Computed values

formula	space group	method	elastic constant C44 [GPa]	polycrystalline Poisson's ratio ν (Hill average)
RbK4AuSb2	R-3m	SevenNet-0+D3(BJ) (machine-learned potential)	4.15	0.319